| Formula | System | Functional | Remark | Result |
|---|---|---|---|---|
| clean Mo(110) | reaction [C2H5O]* + Mo(CO)6 → [C2H5O]Mo(CO)5* + CO at a full inhibitor layer of ethanol (bound by EtOH → C2H5O* + ½ H2; 5.9 per nm²), 1.54 nm² cell | rev-vdW-DF2//r²SCAN+rVV10 | not checked against measurements; the top may be a constrained point on the way into the layer | E_TS relative to the separated reactants 1.81 eV |
| isolated system of one neutral yttrium atom and one neutral rhodium atom | lowest electronic state found, relative to the separate atoms | scalar-relativistic CCSD(T) | not checked against measurements | interatomic potential at 0.3 Å 10495.1 eV; interatomic potential at 0.45 Å 3552.4 eV; interatomic potential at 0.5 Å 2557.4 eV; interatomic potential at 0.7 Å 863.4 eV; interatomic potential at 0.8 Å 520.2 eV; interatomic potential at 0.9 Å 308.7 eV |
| isolated system of one neutral nitrogen atom and one neutral manganese atom | lowest electronic state found, relative to the separate atoms | scalar-relativistic r²SCAN | not checked against measurements | interatomic potential at 0.125 Å 8680.6 eV; interatomic potential at 0.15 Å 6326.9 eV; interatomic potential at 0.2 Å 3627.3 eV; interatomic potential at 0.25 Å 2238.3 eV; interatomic potential at 0.3 Å 1471.7 eV; interatomic potential at 0.35 Å 1020.5 eV |
| amorphous 1:1:4 indium-gallium-zinc oxide | Ga atom (with a share of the trapped electrons; neighbours O at 1.88, 1.96 and 2.00 Å; nearest metal In at 2.77 Å; 4.32 Å from the defect) at an O vacancy holding one H (charge -1; as H on metal; the missing O was bonded to 1 In and 2 Zn; nearest metals Zn at 1.9 Å, Zn at 1.9 Å, In at 2.5 Å, Zn at 3.0 Å and Ga at 3.1 Å) | DFT (r2SCAN) | not checked against measurements; a learned potential made the glass; metals trap two of the electrons, and in HSE06 such forms are almost never as stable as charge +1; includes a lasting rearrangement of the glass; without the cell's charged background, about 0.2 eV higher per unit of positive charge; with the core hole its sign may differ | Ga 1s XPS binding energy shift (initial-state approximation) referenced to the mean of all Ga sites in the defect-free film 0.68 eV; ΔE_B(Ga 1s, initial state) with respect to the same site in the defect-free cell -0.09 eV |